Computed values

## orthorhombic RbLiBr2 (100) in Immm, 4.3 Å film
r2SCAN meta-GGA results
theoretical energy band gap: 5.17 eV

## Au4Cu2Zn3, (001) film, about 12 Å thick (on the ordered crystal's own axes), with Ag for the outermost Au
BEEF-vdW results
DOS within ~0.2 eV of EF: 0.273 states/eV per atom